Simulation summary

reaction AlH3(N(CH3)3)* → AlH2(N(CH3)3)* + H* on Al/Ir-terminated IrAl(110) precovered with 2.9 CH2CHCH2 per nm², 1.02 nm² cell / harmonic transition-state theory on RPBE//rev-vdW-DF2 (remark: only an estimate, as no saddle converged; may be too fast, as any rise to the separated fragments isn't counted) / log10(reaction probability per collision from the gas) at 300 °C, site blocking by the layer ignored 0.0
Al(CH3)2Cl* dissociation to Al(CH3)2* + Cl* on the Al/Sc termination of Al3Sc(111), Cp-precovered at 3.0 nm⁻², 2.03 nm² cell / harmonic transition-state theory on r2SCAN+rVV10//rev-vdW-DF2 (remark: the same calculation in rev-vdW-DF2 missed its lab check on clean surfaces' barriers; the saddle has no imaginary mode on a rigid slab; the surface itself rearranges; may include a further rebuilding of the surface; may be too fast, as any rise to the separated fragments isn't counted) / log10(reaction probability per collision from the gas) at 300 °C, site blocking by the layer ignored -1.2
dissociation of adsorbed HCOOH into COOH* and H* on Ru(0001) bearing 1.3 2,4-dimethylpentadienyl per nm², 1.59 nm² cell, dmpd: 2,4-dimethylpentadienyl / harmonic transition-state theory on rev-vdW-DF2 (remark: this method missed its lab check on clean surfaces' barriers; the saddle has no imaginary mode on a rigid slab; any barrier to entering the layer is left out) / log10(reaction probability per collision from the gas) at 300 °C, site blocking by the layer ignored -0.2
surface step Al(C2H5)3(ads) → Al(C2H5)2(ads) + C2H5(ads) on Al-terminated θ-CuAl2(001) with a preadsorbed hfac coverage of 2.2 nm⁻², 1.83 nm² cell, hfac: hexafluoroacetylacetonate / harmonic transition-state theory on rev-vdW-DF2 (remark: this method missed its lab check on clean surfaces' barriers; the barrier may be too high, as the path starts above the reactants' lowest state; the surface itself rearranges; counts from the reactant's rearranged layer; the top may be too high, as its layer is in a higher form than the reactant's; the search may have missed a lower arrangement of the layer; any barrier to entering the layer is left out; only an estimate, as no saddle converged; may be too fast, as any rise to the separated fragments isn't counted) / log10(reaction probability per collision from the gas) at 300 °C, site blocking by the layer ignored -5.4
formation of Co(CO)3* and CH2CHCH2* from Co(CH2CHCH2)(CO)3* on the Co/Si-terminated (100) facet of CoSi already carrying 14.1 Si adatoms per nm², 1.56 nm² cell / harmonic transition-state theory on rev-vdW-DF2 (remark: this method missed its lab check on clean surfaces' barriers; the barrier may be far too high, as the path may not begin at the reactant's lowest pose; the surface itself rearranges; DFT didn't follow the whole path; may be too fast, as any rise to the separated fragments isn't counted) / base-10 logarithm of the reactive sticking coefficient at 300 °C -6.9
reaction RuCp2* → Ru(cyclo[CCHCHCHCH])(Cp)* + H* on Al-terminated RuAl(100) precovered with 16.1 H per nm², 1.61 nm² cell / harmonic transition-state theory on r2SCAN+rVV10//rev-vdW-DF2 (remark: the same calculation in rev-vdW-DF2 missed its lab check on clean surfaces' barriers; the barrier may be too high, as the path starts above the reactants' lowest state; the barrier may be too low, as DFT didn't follow the whole path; any barrier to entering the layer is left out; may be too fast, as any rise to the separated fragments isn't counted) / log10(reaction probability per collision from the gas) at 300 °C, site blocking by the layer ignored 0.0
reaction N2H4* → 2 NH2* on Mo(321) precovered with 1.2 PhEt per nm², 1.67 nm² cell, PhEt: ethylbenzene / harmonic transition-state theory on optB88-vdW//rev-vdW-DF2 (remark: the same calculation in rev-vdW-DF2 missed its lab check on clean surfaces' barriers; any barrier to entering the layer is left out) / log10(reaction probability per collision from the gas) at 300 °C, site blocking by the layer ignored 0.0
the reaction Pt(CH3)2(CO)2* → Pt(CH3)(CO)2* + CH3* on Si-terminated PtSi(011) (axes b < a < c) precovered with 5.7 Cl per nm², 1.58 nm² cell / harmonic transition-state theory on rev-vdW-DF2 (remark: this method missed its lab check on clean surfaces' barriers; may be too fast, as any rise to the separated fragments isn't counted) / log10(reaction probability per collision from the gas) at 300 °C, site blocking by the layer ignored -18.5
RhH(PF3)4* dissociation to Rh(PF3)4* + H* on O/Rh(111) with 7.6 O atoms/nm², 1.57 nm² cell / harmonic transition-state theory on rev-vdW-DF2 (remark: this method missed its lab check on clean surfaces' barriers; the layer has a lower arrangement that the search missed; the search may have missed a lower arrangement of the layer; may be too fast, as any rise to the separated fragments isn't counted) / log10(reaction probability per collision from the gas) at 300 °C, site blocking by the layer ignored -8.3
decomposition of surface-bound Si2Cl6 to surface-bound SiCl2SiCl3 and Cl on Si-terminated IrSi(011) (b < a < c) bearing an Si precoverage of 7.6 per nm², 1.57 nm² cell / harmonic transition-state theory on RPBE//rev-vdW-DF2 (remark: may be too fast, as any rise to the separated fragments isn't counted) / base-10 logarithm of the reactive sticking coefficient at 300 °C -15.0
bond cleavage in HCHO* to yield HCO* and H* on Ir(111) with an acetylacetonate adlayer of 3.1 ligands nm⁻², 1.61 nm² cell, acac: acetylacetonate / harmonic transition-state theory on RPBE//rev-vdW-DF2 (remark: the layer has a lower arrangement that the search missed; the layer rearranges into a higher form than its reference, and a lower one may exist; the search may have missed a lower arrangement of the layer; any barrier to entering the layer is left out; the saddle is mainly another motion than the bond's breaking) / log10(reaction probability per collision from the gas) at 300 °C, site blocking by the layer ignored -8.2
AlH(CH3)2* → Al(CH3)2* + H* on NiAl(110) (Al/Ni-terminated) with 2.4 nm⁻² of preadsorbed acetylacetonate, 1.64 nm² cell, acac: acetylacetonate / harmonic transition-state theory on r2SCAN+rVV10//rev-vdW-DF2 (remark: the same calculation in rev-vdW-DF2 missed its lab check on clean surfaces' barriers) / log10(reaction probability per collision from the gas) at 300 °C, site blocking by the layer ignored 0.0
reaction AlH3(N(CH3)3)* → AlH3* + N(CH3)3* on Al-terminated γ-TiAl(110) precovered with 3.7 N(CH3)2 per nm², 1.37 nm² cell / harmonic transition-state theory on r2SCAN+rVV10//rev-vdW-DF2 (remark: the same calculation in rev-vdW-DF2 missed its lab check on clean surfaces' barriers; the barrier may be far too high, as the path may not begin at the reactant's lowest pose; the layer rearranges into a higher form than its reference, and a lower one may exist; the barrier may be far too high, as the top wasn't joined to the reactant; no saddle, as the path falls straight to the products; the slab's lower magnetic state isn't used; may be too fast, as any rise to the separated fragments isn't counted) / log10(reaction probability per collision from the gas) at 300 °C, site blocking by the layer ignored 0.0
SiH3N(CH3)2* → N(CH3)2* + SiH3* step on Si-terminated NbSi2(10-12) already holding 7.8 CH3* per nm², 1.53 nm² cell / harmonic transition-state theory on rev-vdW-DF2 (remark: this method missed its lab check on clean surfaces' barriers; the saddle has no imaginary mode on a rigid slab; the surface itself rearranges; the layer rearranges into a higher form than its reference, and a lower one may exist; may include a further rebuilding of the surface; may be too fast, as any rise to the separated fragments isn't counted) / log10(reaction probability per collision from the gas) at 300 °C, site blocking by the layer ignored -16.7
the reaction Ni(CH2CHCH2)(Cp)* → Ni(cyclo[CCHCHCHCH])(CH2CHCH2)* + H* on Ni/Si-terminated NiSi(111) precovered with 2.6 N(CH3)2 per nm², 1.16 nm² cell / harmonic transition-state theory on optB88-vdW//rev-vdW-DF2 (remark: the same calculation in rev-vdW-DF2 missed its lab check on clean surfaces' barriers; the barrier may be too high, as the path starts above the reactants' lowest state; the layer rearranges into a higher form than its reference, and a lower one may exist; any barrier to entering the layer is left out; may be too fast, as any rise to the separated fragments isn't counted) / log10(reaction probability per collision from the gas) at 300 °C, site blocking by the layer ignored -3.3
reaction AlH3(N(CH3)3)* → AlH2(N(CH3)3)* + H* on Al-terminated Al3Ti(110) precovered with 15.0 F per nm², 1.4 nm² cell / harmonic transition-state theory on rev-vdW-DF2 (remark: this method missed its lab check on clean surfaces' barriers; the layer has a lower arrangement that the search missed; the barrier may be far too high, as the path may not begin at the reactant's lowest pose; the surface itself rearranges; counts from the reactant's rearranged layer; the top may be too high, as its layer is in a higher form than the reactant's; may include a further rebuilding of the surface; any barrier to entering the layer is left out; may be too fast, as any rise to the separated fragments isn't counted) / log10(reaction probability per collision from the gas) at 300 °C, site blocking by the layer ignored -7.2
the reaction MoOCl4* → MoCl4* + O* on Si-terminated tetragonal MoSi2(112) precovered with 6.5 Cl per nm², 1.24 nm² cell / harmonic transition-state theory on rev-vdW-DF2 (remark: this method missed its lab check on clean surfaces' barriers; the surface itself rearranges; the layer rearranges into a higher form than its reference, and a lower one may exist; may include a further rebuilding of the surface; the barrier may be far too high, as the top wasn't joined to the reactant; any barrier to entering the layer is left out; no saddle, as the path falls straight to the products; may be too fast, as any rise to the separated fragments isn't counted) / log10(reaction probability per collision from the gas) at 300 °C, site blocking by the layer ignored -1.0
AlH(CH3)2* → AlH(CH3)* + CH3* on CH3-precovered (6.6 nm⁻²) Al/Co-terminated CoAl(110), 0.91 nm² cell / harmonic transition-state theory on r2SCAN+rVV10//rev-vdW-DF2 (remark: the same calculation in rev-vdW-DF2 missed its lab check on clean surfaces' barriers; the saddle has no imaginary mode on a rigid slab; the energy of spin polarization is rev-vdW-DF2's; the layer rearranges into a higher form than its reference, and a lower one may exist; the slab's lower magnetic state isn't used) / log10(reaction probability per collision from the gas) at 300 °C, site blocking by the layer ignored 0.0
H transfer to the surface (SiH2I2* → SiHI2* + H*) on the Si-terminated TaSi2(10-12) slab with a preadsorbed F layer of 15.7 atoms nm⁻², 1.53 nm² cell / harmonic transition-state theory on RPBE//rev-vdW-DF2 (remark: the layer has a lower arrangement that the search missed; the surface itself rearranges; the layer rearranges into a lower form than its reference; the search may have missed a lower arrangement of the layer; may include a further rebuilding of the surface) / log10(reaction probability per collision from the gas) at 300 °C, site blocking by the layer ignored -21.1
Rh(CH2CHCH2)(CO)2* → Rh(CO)2* + CH2CHCH2* step on MnP-type RhSi(011) (setting b < a < c) with Si termination and 12.6 Si atoms nm⁻² of precoverage, 1.58 nm² cell / harmonic transition-state theory on RPBE//rev-vdW-DF2 (remark: the search may have missed a lower arrangement of the layer; may be too fast, as any rise to the separated fragments isn't counted) / base-10 logarithm of the reactive sticking coefficient at 300 °C -0.4
reaction Ni(CH2CHCH2)(Cp)* → Ni(CH2CHCH)(Cp)* + H* on Si-terminated NiSi2(111) precovered with 5.2 CH2CHCH2 per nm², 1.15 nm² cell / harmonic transition-state theory on rev-vdW-DF2 (remark: this method missed its lab check on clean surfaces' barriers; the layer has a lower arrangement that the search missed; the surface itself rearranges; counts from the reactant's rearranged layer; the top may be too high, as its layer is in a higher form than the reactant's; the search may have missed a lower arrangement of the layer; may be too fast, as any rise to the separated fragments isn't counted) / log10(reaction probability per collision from the gas) at 300 °C, site blocking by the layer ignored -15.9
F transfer to the surface (MoF6* → MoF5* + F*) on the Si-terminated Mo3Si(110) slab with a preadsorbed Cl layer of 7.4 atoms nm⁻², 1.35 nm² cell / harmonic transition-state theory on rev-vdW-DF2 (remark: this method missed its lab check on clean surfaces' barriers; the layer rearranges into a higher form than its reference, and a lower one may exist; any barrier to entering the layer is left out; may be too fast, as any rise to the separated fragments isn't counted) / log10(reaction probability per collision from the gas) at 300 °C, site blocking by the layer ignored 0.0
reaction Ni(CH2CHCH2)(Cp)* → Ni(cyclo[CCHCHCHCH])(CH2CHCH2)* + H* on Ni-terminated δ-Ni2Si(100) (axes b < a < c) precovered with 7.6 H per nm², 1.05 nm² cell / harmonic transition-state theory on rev-vdW-DF2 (remark: this method missed its lab check on clean surfaces' barriers; the layer rearranges into a higher form than its reference, and a lower one may exist; DFT didn't follow the whole path; may be too fast, as any rise to the separated fragments isn't counted) / log10(reaction probability per collision from the gas) at 300 °C, site blocking by the layer ignored -0.1
Ta(CH3)3Cl2* ⟶ Ta(CH3)3Cl* + Cl* on a 7.2 nm⁻² Cl-precovered, Al-terminated Al3Ta(110) surface, 1.4 nm² cell / harmonic transition-state theory on RPBE//rev-vdW-DF2 (remark: the layer has a lower arrangement that the search missed; the barrier may be far too high, as the path may not begin at the reactant's lowest pose; the surface itself rearranges; counts from the reactant's rearranged layer; may include a further rebuilding of the surface; only an estimate, as no saddle converged; may be too fast, as any rise to the separated fragments isn't counted) / log10(reaction probability per collision from the gas) at 300 °C, site blocking by the layer ignored -18.2